DFT results

| crystal | space group | case | method | remark | total magnetic moment per atom [Bohr magnetons per atom] |
|---|---|---|---|---|---|
| SmRh2Ge2 (100) surface | I4/mmm | 4.1 Å film | HISS | - | 1.2 |
| TiV2Mn (100) surface | Immm | 8.8 Å film | LDA | - | 0.3 |
| CrIr (110) surface | P4/mmm | 5.6 Å film | TASK | doubtful: the cells may be in different spin or electronic states, so their differences needn't come from the stated change | 1.8 |
| MnCu4S5 (100) surface | I-4 | 4.0 Å film | BEEF-vdW | - | 0.2 |
| Fe4Co3Pd | I4/mmm | - | PBEsol+SOC | - | 2.0 |
| Co3Pt (100) surface | I4/mmm | 7.2 Å film | r²SCAN | - | 1.6 |
| LaCmCl6 | P-6 | - | LDA (VWN) | - | 0.9 |
| A-gadolinium oxide | - | - | LDA | - | 2.8 |
| Mn2FeSn (110) surface | F-43m | 6.3 Å film | HSE06 | - | 2.9 |
| Cu3Nb2O8 | P-1 | - | GGA-PBEsol | not the ground state | 0.2 |
| RuCoNi2 | R-3m | - | GGA-PBEsol | - | 0.6 |
| Rh4Co5 | I4/mmm | (100) surface, 7.7 Å film | rMS-RPBEl | - | 1.4 |
| MnAlSi (001) surface | P4/nmm | 5.7 Å film | LDA | doubtful | 0.5 |
| Fe2Pd3Ni (100) surface | C2/m | 7.9 Å film | GGA-PBEsol | - | 1.4 |
| U2Co2In (100) surface | P4/mbm | 7.3 Å film | LDA | - | 0.5 |
| BaIrGeO6 | P312 | - | LDA | not the ground state | 0.1 |
| CuV2O6 | P-1 | (110) surface, 12.8 Å film | GGA-PBEsol | - | 0.1 |
| Li2UN2 (10-11) surface | P-3m1 | 10.5 Å film | r²SCAN | - | 0.4 |
| CeIr2Ge2 | P4/nmm | - | r²SCAN | - | 0.2 |
| MnCoPtGa (110) surface | F-43m | 6.3 Å film | GGA-PBEsol | - | 1.2 |
| AgCuF3 (001) surface | Pnma | 11.0 Å film | GGA-PBEsol | doubtful | 0.1 |
| Ru3Co5 | Pmm2 | - | BEEF-vdW | - | 0.9 |
| Ti2Fe (100) surface | I4/mmm | 8.9 Å film | GGA-PBEsol | - | 0.2 |
| GdO2 (010) surface | C2/m | 3.9 Å film | GGA-PBEsol | - | 2.3 |
| FeCoPt6 | Fm-3m | - | GGA-PBEsol | - | 0.9 |
| MnZn2N3 (100) surface | Cmc21 | 14.1 Å film | HSE03 | not the ground state | 0.3 |
| BaFe2H6 (10-11) surface | P6/mmm | 6.2 Å film | HISS | - | 0.6 |
| YMn2GeSi | - | thin (100)-oriented layer, about 8 Å thick | HSE06 | - | 1.4 |
| Fe4Pt3Pd2 | C2/m | - | vdW-DF-C09 | - | 1.5 |
| UPt (11-20) surface | R-3m | 4.3 Å film | HSE06 | - | 1.3 |
| CsCl-type DyAl (110) surface | - | 10.1 Å film | GGA-PBEsol | doubtful: the run may have ended in a false, metastable or unconverged electronic or spin state | 2.4 |
| Ti2FeCoSb2 | R3m | - | r²SCAN | doubtful | 0.2 |